First-principles data

hcp Os by LAK (remark: not checked against measurements) -> G/A (ballistic) across (0001) 1.40 ×10¹⁵ S/m², G/A (ballistic) across (10-10) 1.07 ×10¹⁵ S/m², G/A (ballistic) across (11-20) 1.13 ×10¹⁵ S/m², G/A (ballistic) across (10-11) 1.29 ×10¹⁵ S/m², mean ballistic G/A, averaged over all planes 1.30 ×10¹⁵ S/m²
wurtzite AlN with B on 4.17% of the cation sites, (0001) film at 0% biaxial strain, one quasi-random Al46B2N48 cell by DFT-LDA (remark: not checked against measurements) -> static k value perpendicular to the c-axis at fixed strain 8.23, static dielectric tensor component ε_33 at fixed strain 9.67
CoCp(CO)2 adsorbed on bare RuAl(110), coverage 1.00 per nm², intact by vdW-DF2 -> shortest bond from adsorbate C to surface Ru 2.00 Å
a stack of amorphous SiO2 between Mo(110) electrodes with 1.8 more O per nm² by DFT (PBEsol) (remark: one small model of the interface) -> excess Bader electrons on the electrode per unit interface area -4.26 per nm²
indium gallium oxide (amorphous, 1 In per 5 Ga), Ga atom (neighbours O at 1.87, 1.91, 2.00 and 2.09 Å; H at 1.59 Å; nearest metal Ga at 3.01 Å; 1.59 Å from the defect) at an O vacancy holding two H (charge 0; as two H on metals; the missing O was bonded to 1 In and 3 Ga; nearest metals Ga at 2.1 Å, Ga at 2.1 Å, In at 2.3 Å, Ga at 2.8 Å and In at 3.5 Å) by r2SCAN meta-GGA (remark: not checked against measurements; a learned potential made the glass; with the core hole its sign may differ) -> initial-state Ga 1s core-level shift (CLS) from the mean Ga binding energy in the defect-free film -0.30 eV, initial-state Ga 1s core-level binding energy shift relative to the same atom in the defect-free structure -0.45 eV
gas-phase dissociative ionization e⁻ + EtCpH → EtCp⁺ + H + 2 e⁻, parent molecule: 1-ethylcyclopentadiene by r2SCAN-D4//ωB97X-D3(BJ) (remark: a ground state's spin is unsure) -> 0 K thermochemical threshold energy 10.96 eV
hexagonal La2O3, O vacancy, charge -1, spin 1/2, on the O site with 6 La at a mean 2.73 Å, about C3v symmetry, nucleus: La with 7 O at 2.31 to 2.76 Å, 3.86 Å from the atom with the most spin, mean of 3 alike by r2SCAN on HSE06 geometries (remark: this charge is never the stable one; the defect's images may have set the spin's place) -> spin-up minus spin-down electron count in the atom's Voronoi cell 0.007 electrons
atomic F on Si-terminated IrSi(011) (axes b < a < c) by detailed balance with unit sticking on r2SCAN+rVV10//rev-vdW-DF2 (remark: the same calculation in rev-vdW-DF2 missed its lab check on binding energies) -> base-10 logarithm of the desorption rate constant in s⁻¹ at 200 °C -43.3, base-10 logarithm of the desorption rate constant in s⁻¹ at 300 °C -33.2, base-10 logarithm of the desorption rate constant in s⁻¹ at 400 °C -26.1
gas-phase bond fission of SiFCl2Br yielding SiFCl2 + Br by r2SCAN-D4//ωB97X-D3(BJ) (remark: not checked against measurements) -> bond dissociation energy at 0 K 3.95 eV
amorphous HfO2 with 6.7 OH per nm², N atom (bonded to 2 C and Hf, and to Hf of the surface) of intact adsorbed HfCp(NMe2)3, coverage 0.84 per nm² by PBEsol ΔSCF on r2SCAN+rVV10 geometries (remark: its lab check passed, but had no case like this; one small patch, and a learned potential made the glass; at best metastable, as a reacted form is lower; a bond of the surface opens) -> N 1s XPS binding energy referred to the vacuum level of the surface before adsorption and calibrated to a single measured peak 402.86 eV
Ta(N(CH3)2)2(NH3) adsorbed on N-terminated ε-TaN(10-11) by RPBE//rev-vdW-DF2 (remark: the same calculation in rev-vdW-DF2 missed its lab check) -> formation energy referenced to solid Ta and gas-phase CH4, NH3 and H2 3.06 eV
the gas-phase dissociative electron attachment e⁻ + ZrCp2Cl2 → ZrCpCl2⁻ + Cp by PBE0-D3(BJ)//ωB97X-D3(BJ) (remark: not checked against measurements; a ground state's spin is unsure) -> 0 K thermochemical threshold energy 2.70 eV
amorphous In-Ga-Zn oxide (In:Ga:Zn = 2:1:1), O atom (bonded to 2 In, 1 Ga and 1 Zn at 1.88 to 2.60 Å), defect-free, quenched sample 7 by LAK on r2SCAN geometries (remark: such values missed their lab check; a learned potential made the glass; the sign means little, as η is near 1) -> oxygen-17 quadrupolar coupling C_Q 2.32 MHz
Rb2Au3 (Immm), r2SCAN structure, axes a < b < c by DFT (PBEsol) -> average Fermi velocity 9.53 ×10⁵ m/s
CsCl-type BeRh, r2SCAN structure by HSE06 + Boltzmann transport with a constant mean free path (remark: the same calculation in r2SCAN missed its lab check) -> ordinary Hall effect (OHE) coefficient at 295 K (weak field, negative for electrons) 1.23 ×10⁻¹⁰ m³/C
gaseous Co(C2H5)CpI(CO) by ωB97X-D3(BJ) -> net dipole moment 5.07 D
gaseous MgH(OiPr), name: hydrido(isopropoxo)magnesium by ωB97M-V without VV10//ωB97X-D3(BJ) -> net dipole moment 0.19 D
Mo(NH2)Br3 adsorbed on Mo/N-terminated β-Mo2N(001) by RPBE//rev-vdW-DF2 (remark: the same calculation in rev-vdW-DF2 missed its lab check) -> formation energy referenced to solid Mo and gas-phase HBr, NH3 and H2 -4.22 eV
OH-terminated α-cristobalite SiO2(101) bearing 4.9 single Si–OH groups per square nanometer, surface O atom (bonded to Si, and to Si of the adsorbate; level with the adsorbate-free surface's top heavy atom) beside the adsorbed product of the step O-H* + SiMe3(NC4H8) → O-SiMe2(NC4H8)* + CH4, coverage 0.61 per nm² by HSE06 ΔSCF on r2SCAN+rVV10 geometries (remark: its lab check passed, but had no case like this; the product may have lower forms) -> O 1s XPS binding energy referred to the vacuum level of the surface before adsorption and calibrated to a single measured peak 537.61 eV, O 1s binding energy shift relative to the substrate peak -0.34 eV
a free-standing (112) film of 8 cation layers cut from tetragonal (P42/nmc) Hf0.5Zr0.5O2, indexed on a 3.6 × 3.6 × 5.2 Å cell, Hf and Zr in alternate planes, with 1 H2O taken up on each face per 37 Å² cell by r2SCAN+rVV10 (remark: this method missed its lab check; it may have no barrier to the lower form; rough, as the bare film leaves this phase; only metastable) -> adsorption energy per H2O relative to the bare film (negative if favorable) -2.005 eV
gaseous Cu(allyl), name: (allyl)copper by ωB97M-V//ωB97X-D3(BJ) -> C 2p character of the orbital vacated on vertical ionization 69 %, Cu 4s character of the orbital vacated on vertical ionization 21 %, Cu 3d character of the orbital vacated on vertical ionization 5 %, r_rms (ionized orbital, vertical ionization) 2.0 Å
amorphous multicomponent oxide with In, Ga and Zn cations in a mole ratio of 1:3:2, Ga atom (neighbours O at 1.84, 1.84 and 1.90 Å; H at 1.55 Å; nearest metal Ga at 2.81 Å; 1.55 Å from the defect) at an O vacancy holding one H (charge 0; as H on metal; the missing O was bonded to 3 Ga; nearest metals Ga at 1.7 Å, Ga at 2.0 Å, Ga at 2.1 Å, Ga at 3.4 Å and Ga at 3.6 Å) by HSE06 on r2SCAN geometries (remark: not checked against measurements; a learned potential made the glass; this method's Ga and In couplings were 30 to 70% too small in two measured radicals; the isotropic part lacks core polarization; this form is never the stable one in HSE06) -> ⁶⁹Ga isotropic hyperfine coupling constant 344 MHz, ⁶⁹Ga hyperfine tensor principal component with the smallest absolute value 328 MHz, principal value of A(⁶⁹Ga) with the second-largest magnitude 329 MHz, ⁶⁹Ga HFC tensor principal value of greatest magnitude 376 MHz
bare Cu(111) slab, Ge atom (bonded to 3 H, and to 3 Cu of the surface; one of 2 alike) of intact adsorbed Ge2H6, coverage 1.14 per nm² by r2SCAN ΔSCF on r2SCAN+rVV10 geometries (remark: not checked against measurements; partly dissociated, with a bond stretched by over 18%; a 3p hole stands in for the 3d one; at best metastable, as a reacted form is lower) -> binding-energy shift ΔE_B of the Ge 3d5/2 level from that of Ge bound to 3 H and one Ge in gaseous Ge2H6 after addition of the adsorbate-free surface's work function φ -2.09 eV, initial-state part of the Ge 3d5/2 XPS chemical shift relative to germanium with 3 H and one Ge as bonded neighbors in Ge2H6 vapor (work function of the surface before adsorption added) 0.87 eV, core-hole screening contribution to the Ge 3d5/2 XPS shift from Ge coordinated to 3 H and Ge in Ge2H6 vapor with the pre-adsorption surface work function added -2.96 eV
Ni single atom on pristine 1T-phase TiS2 monolayer, free-standing by RPBE on r2SCAN+rVV10 geometries (remark: the same calculation in r2SCAN+rVV10 missed its lab check) -> binding energy at the most stable site, relative to the free atom (positive = bound) 4.00 eV, saddle-point energy for permeation relative to the free atom -1.95 eV
breaking of the silicon–oxygen bond of SiF3–OB(OH)2, a molecular model of borosilicate glass, by solvent water, 3 further explicit waters, in pure water, associative path by ωB97M-V/C-PCM//B3LYP-D4 (remark: this method missed its lab check) -> ΔG_RC relative to isolated reactants (T = 25 °C) 13.0 kJ mol⁻¹, Gibbs energy of activation Δ‡G for TS1 measured from the isolated reactants (formation of the Si-O bond, 25 °C) 34.5 kJ mol⁻¹, free-energy difference at 25 °C (first intermediate, an adduct, minus separated reactants) 13.7 kJ mol⁻¹, relative Gibbs energy of the adduct INT2 (25 °C, separated reactants as zero) 14.5 kJ mol⁻¹, G_rel of the 3rd TS (H transfer, T = 25 °C, zero at separated reactants) 30.7 kJ mol⁻¹, relative free energy ΔG of the adduct INT3 at 25 °C with the separated reactants as reference 20.4 kJ mol⁻¹
reaction Ti(CH3NCH2)(N(CH3)2)2(Cp)* → Ti(N(CH3)2)2(Cp)* + CH3NCH2* on Al-terminated Al3Ti(110) by harmonic transition-state theory on rev-vdW-DF2 (remark: this method missed its lab check on barriers) -> log10 k_f(200 °C) in s⁻¹ 6.6, log10 k_f(300 °C) in s⁻¹ 7.6, log10 k_f(400 °C) in s⁻¹ 8.3, log10(k_rev/s⁻¹) at 300 °C, per site at unit coverages -1.6
aqueous-phase reaction of HF2⁻ with GeHF2-GeH3 (Ge cluster model) that breaks the Ge-Ge bond, 3 further explicit waters, etchant at 1 mol/L, associative path by r2SCAN-D4/SMD//B3LYP-D4 (remark: this method missed its lab check; B3LYP-D4 and ωB97M-V disagree, so the saddle may be misplaced; ωB97M-V's barriers for Ge and SiGe are far above those from measured etch rates) -> Gibbs free energy barrier at 25 °C (largest rise from the reactants or any preceding minimum) 115.0 kJ mol⁻¹, log₁₀(k_TST/s⁻¹) per bond (25 °C, [etchant] = 1 M) -7.4
Ge•(Si₂Ge) dangling bond near the relaxed Si0.5Ge0.5(001)/SiO2 boundary, 0.5 Å into the Si0.5Ge0.5 from interface 2, total charge 0, reaction: Ge• + H2 → Ge-H + H by r2SCAN+rVV10 (remark: one path at one site in one model; the released atom ends up bonded, not free; the reactants have a lower arrangement; the same calculation in HSE06 missed its lab check) -> E_a,fwd 0.22 eV, energy difference between final and initial states, E_f − E_i -0.70 eV
bare, unpassivated (0001) surface of the α polymorph of Al2O3, intact adsorbed TiCl4, coverage 0.73 per nm² by r2SCAN on r2SCAN+rVV10 geometries (remark: partly dissociated, with a bond stretched by over 18%) -> vacuum-level shift upon adsorption (vs. the adsorbate-free surface) 0.55 eV
cubic AlMo3(111) surface (Pm-3n, no. 223), outer planes as cut: Mo3/Al/Mo3/Al at depths of 0.0/0.7/1.4/2.1 Å by rev-vdW-DF2 (remark: not checked against measurements) -> vacuum work function 4.3 eV
homogeneous gas-phase silylation step WOF4 + Si2H6 → WO(SiH3)F3 + SiH3F by ωB97M-V//ωB97X-D3(BJ) (remark: not checked against measurements) -> enthalpy of reaction at 298 K -4.4 kJ mol⁻¹, reaction free energy ΔG at 100 °C and 1 bar -10.6 kJ mol⁻¹, reaction free energy ΔG at 200 °C and 1 bar -11.9 kJ mol⁻¹, reaction free energy ΔG at 300 °C and 1 bar -13.2 kJ mol⁻¹, reaction free energy ΔG at 400 °C and 1 bar -14.4 kJ mol⁻¹
adsorbate-free Pt(111), one impact of a neutral 4 eV Xe atom, incident at 45° from the normal, on a line that passes 1.72 Å from Pt at the top and 1.99 Å from Pt at the top, slab at 0 K, depths below the host's highest atom, negative above it by r2SCAN molecular dynamics (remark: one trajectory, not a mean) -> potential energy change at 172.7 fs 1.05 eV, potential energy change at 244.7 fs 0.76 eV, potential energy change at 304.7 fs 0.57 eV, potential energy change at 364.7 fs 0.43 eV, potential energy change at 424.7 fs 0.53 eV, potential energy change at 466.7 fs 0.59 eV